| Crystal | Space group | Functional | Volume [Å³ per atom] |
|---|---|---|---|
| SnTiHfS₆ | Cm | rVV10 | 22 |
| Ta₂MnF₁₂ | P1̄ | rVV10 | 14 |